{"formula": "SnLi2BaSe4", "sg": "P-42c", "xc": "PET-OMat-S (machine-learned potential)", "highest zone-centre vibration of the computed cell [cm⁻¹]": 353.9, "energy relative to the I-42m order [meV/atom]": 148.4}